Calculated properties

compound & method & remark & relative energy of substitutional H, referenced to the most stable H state there [eV] & ΔE(H_i) relative to the most stable H state there [eV] \\
\hline
H diffusion along the Σ5 (001) twist grain boundary in fcc Cu & DFT (PBEsol) & the same calculation in r2SCAN missed its lab check & 0.65 & 0.00 \\